Simulation summary

At the r2SCAN level, tetragonal Ba4Pm2Cu5TaO14 (space group P4/mbm) shows a compression modulus of 117 GPa. At the r2SCAN level, rhombohedral AgRhO3 (space group R-3) shows a maximum atomic magnetic moment μ_max of 0.47 μB, a Js of 0.00 T, a magnitude of the spin polarisation of the Fermi-level density of states of 0.00 % and a min(E_non-FM) − EFM of -25 meV per magnetic atom. According to r2SCAN+rVV10, AlSi3AsSe6 (space group R3m) has a heat of formation of -0.47 eV per atom. At the r2SCAN level, Zn14InGa3O20 (space group P21/m) shows an elongation of the Wulff shape of 1.05, a flatness of the Wulff construction of 2.87, a Wulff area ratio A_{hkl}/A_total for the dominant form of 62 %, a ⟨γ⟩_Wulff of 0.62 J m-2, a 5 nm particle formation energy of -1.653 eV per atom and a degree of sphericity of the equilibrium crystal habit of 0.72. According to r2SCAN+rVV10, tetragonal Cu2InAlTe4 (space group I-4) has a mean atomic volume of 28.4 Å^3/atom. At the r2SCAN level, AlPO4 (space group P-1) shows a computed E_gap of 6.45 eV. Experimentally, AlPO4 (phase not stated) has an optical gap of 8.1 eV. At the r2SCAN+U level, monoclinic NiFe2Si2O8 (space group P2_1/c) shows a heat of formation of -2.24 eV per atom. According to r2SCAN+rVV10, cubic Laves phase PrOs2 has a density ρ of 15.33 g/cm^3, an E_hull (compound itself excluded from the hull) of 33 meV atom⁻¹ and a N(EF) of 1.12 per eV per atom.